Calculated properties

orthorhombic GaMg4Sr(112) (Cmcm, no. 63), outermost layer Mg, subsurface Ga by r2SCAN → mean tensile surface stress (τ_11 + τ_22)/2 0.3 N/m